Computed values

compound  space group  case  method  remark  result
NaBiS2  I41/amd  +1% biaxial strain in the (001) plane  GGA-PBEsol  -  reciprocal of the direction-averaged inverse hole effective mass 0.149 mₑ; strain energy per atom 2.088 meV atom⁻¹; avg. in-plane stress (+ = tension) 1.541 GPa
BaSrZr2O6  P4/mmm, tetragonal  uniaxial strain ∥ [100]: +1.6%  GGA-PBEsol  doubtful  reciprocal of the direction-averaged inverse hole effective mass 1.247 mₑ
Sr2BiTaO6  R-3, rhombohedral  -  vdW-DF-cx  -  reciprocal of the direction-averaged inverse hole effective mass 0.498 mₑ
AlIn3N4  Cm, monoclinic  -  LDA  -  reciprocal of the direction-averaged inverse hole effective mass 0.227 mₑ
SnSi7C8  Cm, monoclinic  +4.5% shear deformation between [001] and [010]  r²SCAN  -  reciprocal of the direction-averaged inverse hole effective mass 0.695 mₑ; strain energy per atom 12.51 meV atom⁻¹; τ_shear 8.108 GPa
BaAl2ZrO6  P4/mmm, tetragonal  -  BLYP  -  reciprocal of the direction-averaged inverse hole effective mass 2.208 mₑ
perovskite CsCdF3  -  -  PBE+D4  doubtful  reciprocal of the direction-averaged inverse hole effective mass 1.011 mₑ
Al6P5As  R3, rhombohedral  -  GGA-PBE  -  reciprocal of the direction-averaged inverse hole effective mass 0.408 mₑ
Ag3PS4  Pmn21, orthorhombic  -  LAK  -  reciprocal of the direction-averaged inverse hole effective mass 0.867 mₑ
Ti2GeO6  C222  -  GGA-PBE  doubtful  reciprocal of the direction-averaged inverse hole effective mass 2.336 mₑ
KMgScN2  P-4m2  -  GGA-PBEsol  -  reciprocal of the direction-averaged inverse hole effective mass 1.630 mₑ; arithmetic mean of the Voigt and Reuss shear moduli 22.63 GPa; Young's modulus (Voigt–Reuss–Hill average) 58.83 GPa; elastic stiffness constant C11 126.8 GPa; elastic stiffness constant C12 60.01 GPa
Ca2ScNbO6  P4/mmm  -  r²SCAN  doubtful  reciprocal of the direction-averaged inverse hole effective mass 1.383 mₑ